DFT results

| Crystal | Space group | System | Method | Remark | Result |
|---|---|---|---|---|---|
| monoclinic HfO$_{2}$ | P2$_{1}$/c | Fe replacing Hf, charge 0, spin 2, about C1 symmetry, nucleus: O with 3 Hf at 2.09 to 2.19 Å and 1 Fe at 2.26 Å, 2.26 Å from the atom with the most spin | DD-PBE0 on HSE06 geometries | the ground state is unsure | isotropic hyperfine interaction with the oxygen-17 nucleus -10.7 MHz; ¹⁷O dipolar hyperfine coupling T (A∥ = a$_{iso}$ + 2T) -3.07 MHz; ¹⁷O nuclear quadrupole coupling e²Qq/h -1.29 MHz; net unpaired spin inside the atomic Voronoi polyhedron 0.063 electrons |
| quartz (SiO$_{2}$) | P3$_{2}$21 | Fe replacing Si, charge 0, spin 2, about C2 symmetry, nucleus: O with 2 Si at 1.61 to 1.62 Å, 3.51 Å from the atom with the most spin, mean of 2 alike | r²SCAN on HSE06 geometries | in a test radical the isotropic part was over 25% off the all-electron value | isotropic hyperfine interaction with the oxygen-17 nucleus -0.57 MHz; ¹⁷O dipolar hyperfine coupling T (A∥ = a$_{iso}$ + 2T) -0.29 MHz |